Calculated properties

We ran r2SCAN on an O atom (bonded to 4 In; 3.02 Å from the defect) at an O vacancy with one H 2.6 Å away (charge -1; as H on metal; the missing O was bonded to 4 In; the metals nearest to the vacant site are In at 1.8 Å, In at 2.1 Å, In at 2.3 Å, In at 3.0 Å and In at 3.9 Å) in amorphous In2O3 (remark: such values missed their lab check; a learned potential made the glass; it may ionize in a larger cell; metals trap two of the electrons, and in HSE06 such forms are almost never as stable as charge +1) and found that its quadrupole coupling C_Q of ¹⁷O is 5.43 MHz and its field-gradient asymmetry η is 0.50.
We ran LAK on r2SCAN geometries on an O atom (bonded to 2 In and 2 Ga; to 2 In and 1 Ga without the defect; 2.93 Å from the defect) at an O vacancy holding two H (charge 0; as two H on metals; the missing O was bonded to 1 In, 1 Ga and 1 Zn; nearest metals Ga at 1.7 Å, Zn at 2.0 Å, In at 2.6 Å, Zn at 3.0 Å and In at 3.6 Å) in low-density non-crystalline InGaZnO4 (mass density 5.24 g/cm³) (remark: such values missed their lab check; a learned potential made the glass; includes a lasting rearrangement of the glass; the sign means little, as η is near 1) and found that its quadrupole coupling C_Q of ¹⁷O is 2.33 MHz.
When an O atom (bonded to 4 In; 3.15 Å from the defect) at interstitial H (charge -1; as a hydroxyl; nearest metals Zn at 2.3 Å, In at 2.6 Å, In at 2.6 Å, Zn at 2.9 Å and In at 3.0 Å) in amorphous In-Ga-Zn oxide (In:Ga:Zn = 4:1:1) is calculated with LAK on r2SCAN geometries (remark: such values missed their lab check; a learned potential made the glass; it may ionize in a larger cell; metals trap two of the electrons, and in HSE06 such forms are almost never as stable as charge +1), the quadrupole coupling C_Q of ¹⁷O is -2.28 MHz.
We ran LAK on r2SCAN geometries on an O atom (bonded to 2 In and 2 Zn; 2.97 Å from the defect) at interstitial H (charge -1; as H on metal; nearest metals Zn at 1.6 Å, Zn at 1.6 Å, In at 2.9 Å, In at 2.9 Å and In at 3.2 Å) in amorphous indium-zinc oxide (1:1 In:Zn) (remark: such values missed their lab check; a learned potential made the glass; usually not the lowest form at this charge; includes a lasting rearrangement of the glass) and found that its quadrupole coupling C_Q of ¹⁷O is -3.75 MHz.
When an O atom (bonded to 4 In; 2.85 Å from the defect) at an O vacancy (charge 0; the missing O was bonded to 2 In and 1 Ga; nearest metals In at 1.6 Å, Ga at 1.7 Å, In at 2.6 Å, In at 3.3 Å and In at 3.6 Å) in amorphous indium-gallium oxide (2:1 In:Ga) is calculated with HSE06 on r2SCAN geometries (remark: such values missed their lab check; a learned potential made the glass), the quadrupole coupling C_Q of ¹⁷O is 2.98 MHz.
We ran r2SCAN on an O atom (bonded to 3 Ga; to 4 Ga without the defect; 3.91 Å from the defect) at an O vacancy with one H 2.4 Å away (charge -1; as H on metal; the missing O was bonded to 4 Ga; the metals nearest to the vacant site are Ga at 1.2 Å, Ga at 1.5 Å, Ga at 3.2 Å, Ga at 3.4 Å and Ga at 3.4 Å) in amorphous Ga2O3 (remark: such values missed their lab check; a learned potential made the glass; metals trap two of the electrons) and found that its quadrupole coupling C_Q of ¹⁷O is 4.23 MHz and its field-gradient asymmetry η is 0.12.
When an O atom (bonded to 1 In and 3 Zn; 3.16 Å from the defect) at interstitial H (charge +1; as a hydroxyl; nearest metals Zn at 2.3 Å, Zn at 2.5 Å, Zn at 2.5 Å, Zn at 2.6 Å and Ga at 2.8 Å) in amorphous mixed oxide of indium, gallium and zinc in the atomic proportions 2:1:3 is calculated with r2SCAN (remark: such values missed their lab check; a learned potential made the glass), the quadrupole coupling C_Q of ¹⁷O is -1.70 MHz and the field-gradient asymmetry η is 0.50.
We ran r2SCAN on an O atom (bonded to 3 Ga at 1.86 to 1.87 Å) in amorphous mixed oxide of indium, gallium and zinc in the atomic proportions 3:2:1 (defect-free, quenched sample 5) (remark: such values missed their lab check; a learned potential made the glass) and found that its quadrupole coupling C_Q of ¹⁷O is 5.63 MHz and its field-gradient asymmetry η is 0.50.
We ran HSE06 on r2SCAN geometries on an O atom (bonded to 2 In and 2 Zn at 1.98 to 2.16 Å) in amorphous In-Zn oxide (In:Zn = 1:5) (defect-free, quenched sample 6) (remark: such values missed their lab check; a learned potential made the glass) and found that its quadrupole coupling C_Q of ¹⁷O is 4.68 MHz.
When an O atom (bonded to 3 Ga; 3.84 Å from the defect) at an O vacancy (charge +2; the missing O was bonded to 1 In and 2 Ga; nearest metals Ga at 2.4 Å, Ga at 2.6 Å, In at 2.6 Å, In at 3.0 Å and Ga at 3.1 Å) in amorphous indium-gallium oxide (1:5 In:Ga) is calculated with LAK on r2SCAN geometries (remark: such values missed their lab check; a learned potential made the glass; includes a lasting rearrangement of the glass), the quadrupole coupling C_Q of ¹⁷O is 3.81 MHz.
We ran LAK on r2SCAN geometries on an O atom (of a hydroxyl; neighbours Ga at 2.10 Å (which has 5 O), In at 2.18 Å (5 O), In at 2.32 Å (6 O); H at 0.976 Å; 0.98 Å from the defect) at interstitial H (charge -1; as a hydroxyl; nearest metals Ga at 2.5 Å, Ga at 2.6 Å, In at 2.6 Å, Ga at 2.8 Å and In at 2.8 Å) in amorphous indium-gallium oxide (1:2 In:Ga) (remark: such values missed their lab check; a learned potential made the glass; metals trap two of the electrons, and in HSE06 such forms are almost never as stable as charge +1; includes a lasting rearrangement of the glass) and found that its quadrupole coupling C_Q of ¹⁷O is -6.00 MHz and its field-gradient asymmetry η is 0.29.
When an O atom (bonded to 1 In and 2 Ga; 2.79 Å from the defect) at an O vacancy holding one H (charge -1; as H on metal; the missing O was bonded to 3 In and 1 Ga; nearest metals Ga at 1.5 Å, In at 2.4 Å, In at 2.4 Å, In at 2.5 Å and Ga at 3.6 Å) in amorphous indium-gallium oxide (1:1 In:Ga) is calculated with r2SCAN (remark: such values missed their lab check; a learned potential made the glass; it may ionize in a larger cell; metals trap two of the electrons, and in HSE06 such forms are almost never as stable as charge +1), the quadrupole coupling C_Q of ¹⁷O is 5.47 MHz and the field-gradient asymmetry η is 0.22.
We ran r2SCAN on an O atom (bonded to 1 In, 2 Ga and 1 Zn; 2.57 Å from the defect) at an O vacancy holding one H (charge -1; as H on metal; the missing O was bonded to 3 Ga and 1 Zn; nearest metals Ga at 1.5 Å, Ga at 1.8 Å, Zn at 2.2 Å, Ga at 2.4 Å and Zn at 3.4 Å) in amorphous mixed oxide of indium, gallium and zinc in the atomic proportions 1:4:1 (remark: such values missed their lab check; a learned potential made the glass; it may ionize in a larger cell; metals trap two of the electrons, and in HSE06 such forms are almost never as stable as charge +1) and found that its quadrupole coupling C_Q of ¹⁷O is 3.02 MHz and its field-gradient asymmetry η is 0.58.
When an O atom (bonded to 1 Ga and 3 Zn; 3.78 Å from the defect) at an O vacancy holding one H (charge -1; as H on metal; the missing O was bonded to 1 Ga and 3 Zn; nearest metals Ga at 1.6 Å, Zn at 1.8 Å, Zn at 2.1 Å, Zn at 2.7 Å and Ga at 3.2 Å) in amorphous gallium-zinc oxide (1:5 Ga:Zn) is calculated with LAK on r2SCAN geometries (remark: such values missed their lab check; a learned potential made the glass; metals trap two of the electrons, and in HSE06 such forms are almost never as stable as charge +1), the quadrupole coupling C_Q of ¹⁷O is 1.14 MHz.
We ran r2SCAN on an O atom (bonded to 2 Ga and 1 Zn at 1.86 to 1.96 Å) (the lower in coupling of 2 such) in amorphous gallium-zinc oxide (1:2 Ga:Zn) (defect-free, quenched sample 5) (remark: such values missed their lab check; a learned potential made the glass) and found that its quadrupole coupling C_Q of ¹⁷O is 4.86 MHz and its field-gradient asymmetry η is 0.84.
We ran r2SCAN on an O atom (bonded to 3 In and 1 Zn at 1.98 to 2.32 Å) in amorphous indium-zinc oxide (5:1 In:Zn) (defect-free, quenched sample 5) (remark: such values missed their lab check; a learned potential made the glass) and found that its quadrupole coupling C_Q of ¹⁷O is 1.86 MHz and its field-gradient asymmetry η is 0.32.
We ran HSE06 on r2SCAN geometries on an O atom (bonded to 1 Ga and 2 Zn; 3.44 Å from the defect) at interstitial H (charge -1; as H on metal; nearest metals Ga at 1.7 Å, Ga at 1.8 Å, Ga at 2.8 Å, Ga at 3.0 Å and Ga at 3.6 Å) in amorphous Ga-Zn oxide (Ga:Zn = 5:1) (remark: such values missed their lab check; a learned potential made the glass; usually not the lowest form at this charge; includes a lasting rearrangement of the glass) and found that its quadrupole coupling C_Q of ¹⁷O is 4.86 MHz.
When an O atom (bonded to 3 Ga and 1 Zn; 2.51 Å from the defect) at an O vacancy (charge 0; the missing O was bonded to 1 Ga and 3 Zn; nearest metals Zn at 1.6 Å, Zn at 1.6 Å, Zn at 1.9 Å, Ga at 2.2 Å and Ga at 3.2 Å) in amorphous gallium-zinc oxide (1:1 Ga:Zn) is calculated with r2SCAN (remark: such values missed their lab check; a learned potential made the glass), the quadrupole coupling C_Q of ¹⁷O is 2.99 MHz and the field-gradient asymmetry η is 0.52.
We ran LAK on r2SCAN geometries on an O atom (bonded to 2 Ga and 2 Zn; to 2 Ga and 1 Zn without the defect; 3.83 Å from the defect) at an O vacancy (charge +2; the missing O was bonded to 1 In and 3 Zn; nearest metals Zn at 2.2 Å, Zn at 2.2 Å, Zn at 2.3 Å, In at 2.4 Å and Zn at 3.0 Å) in amorphous mixed oxide of indium, gallium and zinc in the atomic proportions 1:3:6 (remark: such values missed their lab check; a learned potential made the glass; includes a lasting rearrangement of the glass) and found that its quadrupole coupling C_Q of ¹⁷O is 4.82 MHz.
We ran HSE06 on r2SCAN geometries on an O atom (bonded to 2 In and 1 Ga at 1.85 to 2.14 Å) in amorphous mixed oxide of indium, gallium and zinc in the atomic proportions 2:3:1 (defect-free, quenched sample 7) (remark: such values missed their lab check; a learned potential made the glass) and found that its quadrupole coupling C_Q of ¹⁷O is 4.42 MHz.
When an O atom (bonded to 3 In and 1 Zn; 2.07 Å from the defect) at interstitial H (charge -1; as a hydroxyl; nearest metals Ga at 2.2 Å, Zn at 2.3 Å, In at 2.4 Å, In at 3.0 Å and In at 3.0 Å) in amorphous mixed oxide of indium, gallium and zinc in the atomic proportions 2:1:1 is calculated with r2SCAN (remark: such values missed their lab check; a learned potential made the glass; it may ionize in a larger cell; metals trap two of the electrons, and in HSE06 such forms are almost never as stable as charge +1), the quadrupole coupling C_Q of ¹⁷O is 1.53 MHz and the field-gradient asymmetry η is 0.82.
When an O atom (bonded to 2 In and 1 Zn; 2.98 Å from the defect) at an O vacancy holding one H (charge -1; as H on metal; the missing O was bonded to 4 In; nearest metals In at 1.7 Å, In at 2.4 Å, In at 2.5 Å, In at 2.5 Å and Zn at 2.8 Å) in amorphous indium-zinc oxide (2:1 In:Zn) is calculated with HSE06 on r2SCAN geometries (remark: such values missed their lab check; a learned potential made the glass; it may ionize in a larger cell; metals trap two of the electrons, and in HSE06 such forms are almost never as stable as charge +1; includes a lasting rearrangement of the glass), the quadrupole coupling C_Q of ¹⁷O is 4.97 MHz.
When an O atom (neighbours Zn at 1.94 Å (which has 4 O), In at 2.14 Å (5 O), In at 2.19 Å (6 O), Zn at 2.50 Å (4 O); 2.73 Å from the defect) at interstitial H (charge -1; as H on metal; nearest metals Zn at 1.6 Å, Zn at 1.7 Å, Zn at 3.2 Å, Zn at 3.2 Å and Zn at 3.2 Å) in amorphous In-Zn oxide (In:Zn = 1:2) is calculated with LAK on r2SCAN geometries (remark: such values missed their lab check; a learned potential made the glass; usually not the lowest form at this charge), the quadrupole coupling C_Q of ¹⁷O is -2.17 MHz and the field-gradient asymmetry η is 0.68.
When an O atom (bonded to 3 In and 1 Zn; 3.29 Å from the defect) at two interstitial H from a split H2 (charge 0; as one H on metal and a hydroxyl; the metals nearest to either H are Zn at 1.6 Å, In at 2.7 Å, In at 2.8 Å, Zn at 2.8 Å and In at 3.1 Å) in amorphous mixed oxide of indium, gallium and zinc in the atomic proportions 2:1:2 is calculated with r2SCAN (remark: such values missed their lab check; a learned potential made the glass), the quadrupole coupling C_Q of ¹⁷O is 2.61 MHz and the field-gradient asymmetry η is 0.75.
We ran HSE06 on r2SCAN geometries on an O atom (bonded to 2 Ga and 1 Zn; 3.70 Å from the defect) at an O vacancy (charge 0; the missing O was bonded to 3 Ga; nearest metals Ga at 1.6 Å, Ga at 1.7 Å, Zn at 3.4 Å, Zn at 3.4 Å and Ga at 3.5 Å) in amorphous gallium-zinc oxide (2:1 Ga:Zn) (remark: such values missed their lab check; a learned potential made the glass; includes a lasting rearrangement of the glass) and found that its quadrupole coupling C_Q of ¹⁷O is 6.13 MHz.
We ran HSE06 on r2SCAN geometries on an O atom (bonded to 2 In, 1 Ga and 1 Zn; 3.82 Å from the defect) at interstitial H (charge -1; as H on metal; nearest metals In at 1.8 Å, In at 2.3 Å, In at 2.7 Å, In at 3.0 Å and Ga at 3.2 Å) in amorphous mixed oxide of indium, gallium and zinc in the atomic proportions 3:1:1 (remark: such values missed their lab check; a learned potential made the glass; usually not the lowest form at this charge) and found that its quadrupole coupling C_Q of ¹⁷O is 3.15 MHz.
When an O atom (bonded to 4 Zn; 2.95 Å from the defect) at an O vacancy with one H 2.5 Å away (charge -1; as H on metal; the missing O was bonded to 2 In and 2 Zn; the metals nearest to the vacant site are In at 1.6 Å, In at 1.9 Å, In at 2.5 Å, Zn at 2.5 Å and Zn at 2.8 Å) in amorphous mixed oxide of indium, gallium and zinc in the atomic proportions 5:1:6 is calculated with LAK on r2SCAN geometries (remark: such values missed their lab check; a learned potential made the glass; it may ionize in a larger cell; metals trap two of the electrons, and in HSE06 such forms are almost never as stable as charge +1; includes a lasting rearrangement of the glass), the quadrupole coupling C_Q of ¹⁷O is -3.65 MHz.